Formula  Symmetry  Functional  Result  observed
O8 Sr3 V2 Y1  P4mm  r²SCAN  crystallographic density Dx 5.35 g/cm³; ΔE vs. competing phases 18 meV per atom; crystal binding energy relative to isolated atoms 6.09 eV atom⁻¹; density of states at the Fermi energy 0.20 per eV per atom  -
Cu1 I2 La2  R-3m  r²SCAN+D3  crystallographic density Dx 5.54 g/cm³; ΔE vs. competing phases 134 meV per atom; density of states at the Fermi energy 0.70 per eV per atom  -
Cs1 O4 Pu1  Pmmm  r²SCAN  crystallographic density Dx 6.15 g/cm³; ΔE vs. competing phases 42 meV per atom; crystal binding energy relative to isolated atoms 4.90 eV atom⁻¹; density of states at the Fermi energy 0.19 per eV per atom  -
Ho2 Ni1 Pt7  P4/mmm  r²SCAN  crystallographic density Dx 17.93 g/cm³; ΔE vs. competing phases 26 meV per atom; density of states at the Fermi energy 0.68 per eV per atom  -
H6 Mn2 Sr1  Fd-3m  r²SCAN  crystallographic density Dx 4.28 g/cm³; ΔE vs. competing phases 75 meV per atom; crystal binding energy relative to isolated atoms 2.72 eV atom⁻¹; density of states at the Fermi energy 0.29 per eV per atom  -
Eu1 F3 Li1  Pm-3m  r²SCAN  crystallographic density Dx 6.43 g/cm³; ΔE vs. competing phases 36 meV per atom; crystal binding energy relative to isolated atoms 4.97 eV atom⁻¹  -
F2 H1 I1 Si1  P2₁  r²SCAN+D4  crystallographic density Dx 3.03 g/cm³; ΔE vs. competing phases 30 meV per atom  -
Li1 Mn1 Rb1 Te2  I-4m2  r²SCAN+rVV10  crystallographic density Dx 4.44 g/cm³; ΔE vs. competing phases -24 meV per atom; crystal binding energy relative to isolated atoms 3.24 eV atom⁻¹  -
Cs3 F6 Tl1  Fm-3m  r²SCAN  crystallographic density Dx 4.94 g/cm³; ΔE vs. competing phases 28 meV per atom; crystal binding energy relative to isolated atoms 3.56 eV atom⁻¹  -
Cs2 F6 Th1  P-3  GGA-PBEsol  crystallographic density Dx 5.21 g/cm³  -
Bi2 Rh1  P2₁/c  r²SCAN  crystallographic density Dx 11.63 g/cm³; ΔE vs. competing phases -39 meV per atom; crystal binding energy relative to isolated atoms 3.56 eV atom⁻¹; density of states at the Fermi energy 0.17 per eV per atom  density 11.86 g/cm³ (arsenopyrite, 298 K)
Mn5 Se6  R-3m  r²SCAN  crystallographic density Dx 5.50 g/cm³; ΔE vs. competing phases 62 meV per atom; crystal binding energy relative to isolated atoms 3.65 eV atom⁻¹; density of states at the Fermi energy 0.18 per eV per atom  -
As3 Ge1 Ta4  P-6m2  r²SCAN  crystallographic density Dx 12.20 g/cm³; ΔE vs. competing phases 100 meV per atom; crystal binding energy relative to isolated atoms 6.00 eV atom⁻¹; density of states at the Fermi energy 0.49 per eV per atom  -
iron thiogallate  I-42m  r²SCAN+rVV10  crystallographic density Dx 3.73 g/cm³; ΔE vs. competing phases -15 meV per atom; crystal binding energy relative to isolated atoms 4.08 eV atom⁻¹  -
Cs3 Rb3 Ta2 Te10  P-62m  r²SCAN+rVV10  crystallographic density Dx 5.57 g/cm³; ΔE vs. competing phases 36 meV per atom; crystal binding energy relative to isolated atoms 3.45 eV atom⁻¹; density of states at the Fermi energy 0.51 per eV per atom  -
K5 O4 Tl1  Pmmn  r²SCAN  crystallographic density Dx 3.56 g/cm³; ΔE vs. competing phases 14 meV per atom; crystal binding energy relative to isolated atoms 3.01 eV atom⁻¹  -
Ru2 S4 Sn1  Fd-3m  GGA-PBE  crystallographic density Dx 5.40 g/cm³; ΔE vs. competing phases 180 meV per atom; crystal binding energy relative to isolated atoms 4.46 eV atom⁻¹; density of states at the Fermi energy 0.43 per eV per atom  -
B20 iron germanide  P2₁3  GGA-PBE  crystallographic density Dx 8.41 g/cm³; ΔE vs. competing phases 38 meV per atom; crystal binding energy relative to isolated atoms 4.41 eV atom⁻¹; density of states at the Fermi energy 0.83 per eV per atom  -
SO2  Aea2  rev-vdW-DF2  crystallographic density Dx 1.99 g/cm³; ΔE vs. competing phases -88 meV per atom  SO2 (phase not stated): density 1.9 g/cm³
Rb3 Sn3 Sr1 Tl1  Cmc2₁  r²SCAN  crystallographic density Dx 4.30 g/cm³; ΔE vs. competing phases 57 meV per atom; crystal binding energy relative to isolated atoms 2.36 eV atom⁻¹  -
OsBe2  P-62m  r²SCAN  crystallographic density Dx 12.02 g/cm³; ΔE vs. competing phases -6 meV per atom; crystal binding energy relative to isolated atoms 5.57 eV atom⁻¹; density of states at the Fermi energy 0.04 per eV per atom  -
La1 Pb12 Pt4  Im-3  LDA  crystallographic density Dx 12.57 g/cm³; density of states at the Fermi energy 0.52 per eV per atom  -
PmMgZn4  F-43m  r²SCAN  crystallographic density Dx 6.58 g/cm³; ΔE vs. competing phases 87 meV per atom; density of states at the Fermi energy 0.29 per eV per atom  -
B1 C2 Cr1 V2  Cmcm  GGA-PBE  crystallographic density Dx 5.93 g/cm³; ΔE vs. competing phases 8 meV per atom; crystal binding energy relative to isolated atoms 6.66 eV atom⁻¹; density of states at the Fermi energy 0.48 per eV per atom  -